| formula | symmetry | system | theory | remark | result | measured |
|---|---|---|---|---|---|---|
| trigonal CdSnSb₂ | P3m1 | uniaxially strained by +3% along [0001] | DFT (r2SCAN) | - | volume 35.9 Å3/atom | - |
| hexagonal Fe₂Se₃O₉ | P6₃/m | uniaxially strained by +1.5% along [0001] | DFT (r2SCAN) | not the ground state | maximum spin magnetic moment on a single atom 4.118 Bohr magnetons; energy difference ΔE with respect to the unstrained lattice 0.918 meV/atom; tension-positive uniaxial stress 1.669 GPa | - |
| tetragonal ordered CdSe₀.₅S₀.₅ | P4̄m2 | - | DFT-PBEsol | - | hole effective mass (harmonic mean over directions) 0.194 m₀ | - |
| Ga2SeS | - | sheet | DFT (r2SCAN) | - | EA 3.59 eV | - |
| tetragonal ordered Ga₀.₈Al₀.₂As | I4̄m2 | - | MACE-MPA-0+D3(BJ) (machine-learned potential) | - | Voigt–Reuss–Hill shear modulus 36.42 GPa; Hill-averaged Young's modulus 94.35 GPa; ν (Hill average) 0.295; Vickers hardness (empirical model) 5.500 GPa; longitudinal wave velocity of the polycrystalline aggregate 5.032 km s⁻¹; transverse acoustic velocity v_T in polycrystalline form 2.713 km s⁻¹ | - |
| rhombohedral ScInO₃ | R3c | - | DFT-PBE | - | calculated min. direct gap 2.722 eV | - |
| tetragonal HfZrGe₂O₈ | I4̄ | (001) biaxial strain, ε = +0.75% | DFT-PBEsol | - | strain component in the direction normal to (001) -0.613 % | - |
| rhombohedral InAlGa₂O₆ | R3 | uniaxially strained by +2% along [11̄00] | PET-MAD-S 1.6+D3(BJ) (machine-learned potential) | - | volume 10.1 Å3/atom | - |
| hexagonal Cu₂Cd | P6₃/mmc | uniaxially strained by -1% along [112̄0] | PET-OMat-S (machine-learned potential) | - | volume 14.8 Å3/atom | - |
| Cd5HgS3Te3 | P3m1 | +1% biaxial strain in the (11-20) plane | Stillinger-Weber (force field) | - | volume 29.5 Å3/atom | - |
| Pb2NbSnO6 | Fm-3m | - | DFT-PBE | - | crystallographic density D_x 8.505 g/cm^3; average distance from each atom to its closest neighbor 2.207 Å; a 8.262 Å; average of the 6 shortest interatomic distances from the Nb site 2.016 Å | - |
| hexagonal dicobalt germanide | P6₃/mmc | - | revPBE | - | volume 11.8 Å3/atom | - |
| Ni3Ag3In2 | R3m | at 3 GPa | DFT-PBEsol | - | density of states within about 0.2 eV of the Fermi energy 0.586 states/eV per atom | - |
| orthorhombic SnHfSi₂O₈ | Imm2 | at 5 GPa | DFT-PBEsol | - | calculated min. direct gap 3.041 eV | - |
| BaSr2Ta3O9 | Cmmm | - | DFT-PBEsol | doubtful: it includes the strain energy of another functional's geometry | formation energy -2.94 eV/atom | - |
| AuLi5Cl6 | R3 | +1.2% uniaxial strain along [0001] | DFT-PBE | doubtful | hole effective mass (harmonic mean over directions) 2.612 m₀ | - |
| cubic gallium arsenide | - | - | hybrid DFT (HSE06) | - | calculated energy gap 1.03 eV | band gap 1.43 eV (zincblende) |
| tetragonal LiLaRu₂O₆ | P4/mmm | at 20 GPa | DFT (LDA) | - | density of states within about 0.2 eV of the Fermi energy 0.656 states/eV per atom | - |
| trigonal Sb₂STe₂ | P3m1 | (0001) biaxial strain, ε = -2.4% | PBE+D3(BJ) | - | a 4.043 Å; c 29.48 Å; crystallographic density D_x 6.337 g/cm^3; average distance from each atom to its closest neighbor 2.897 Å; minimum first-shell distance around Te 2.945 Å; longest Te bond length in the first coordination shell 3.144 Å | - |
| trigonal BaK₂S₂ | P3̄m1 | - | DFT (LDA) | - | volume 30.4 Å3/atom | - |
| Li2TaNbO6 | R-3 | - | DFT-PBEsol | - | K_0 149 GPa | - |
| cubic HfPtSi | F4̄3m | - | PET-OMat-S+D3(BJ) (machine-learned potential) | without LO-TO splitting | highest optical phonon frequency at Γ 269 cm⁻¹ | - |
| tetragonal CaZrO₂I₂ | P4mm | - | PBE+D3(BJ) | - | volume 22.0 Å3/atom | - |
| cubic ordered AlSb₀.₂₅As₀.₇₅ | P4̄3m | - | DFT-PBE | - | electron band mass 0.13 m₀ | - |
| rhombohedral InGaPAs | R3m | - | PET-MAD-S 1.6 (machine-learned potential) | - | formation energy -0.36 eV/atom | - |
| monoclinic NbV₃O₈ | P2/m | - | DFT-PBEsol | - | volume 10.3 Å3/atom | - |
| monoclinic ordered Cd₀.₅Zn₀.₅O | Cm | - | DFT (r2SCAN) | - | calculated min. direct gap 0.441 eV | - |
| orthorhombic FeNiB | Amm2 | uniaxially strained by +0.5% along [001] | MACE-MPA-0 (machine-learned potential) | - | energy difference ΔE with respect to the unstrained lattice 0.241 meV/atom; tension-positive uniaxial stress 1.731 GPa | - |
| tetragonal LiVF₄ | I4₁md | (100) biaxial strain, ε = +2.4% | DFT-PBE | - | maximum spin magnetic moment on a single atom 1.879 Bohr magnetons | - |
| monoclinic Mg₂CdZnS₄ | Pm | (010) biaxial strain, ε = +1.5% | DFT-PBEsol | - | a 6.976 Å; cell length b 3.916 Å; c 7.017 Å; crystallographic density D_x 3.263 g/cm^3; average distance from each atom to its closest neighbor 2.406 Å; minimum first-shell distance around Zn 2.353 Å | - |
| tetragonal Pb₂FeO₃F | P4/nmm | - | PBE+U | - | formation energy -1.77 eV/atom | - |
| 3R-tungsten disulfide | - | - | GFN1-xTB (tight binding) | - | calculated energy gap 1.83 eV | optical gap 2.07 eV (3R) |